Simulation summary

Crystal & System & Method & Remark & Ground-state Bader charge of Hf [e] & Q$_{Bader}$ of Hf (final state, incl. core-hole charge) [e] \\
\hline
bare, unpassivated (-111) surface of the monoclinic polymorph of HfO$_{2}$ & surface Hf atom (bonded to 6 O, and to O of the adsorbate; 1.2 Å below the adsorbate-free surface's top heavy atom) beside reacted H2O (split into OH (on Hf) and H (on O)), adsorbate coverage of 0.76 per nm² & r²SCAN on r²SCAN+rVV10 geometries & other products may be lower & 2.65 & 2.79 \\